Calculated properties

| formula | symmetry | case | functional | volume [Å³ per atom] |
|---|---|---|---|---|
| Sc2InS | R-3m | +3% uniaxial strain along [1-100] | r2SCAN+D3(BJ)-ATM | 20.9 |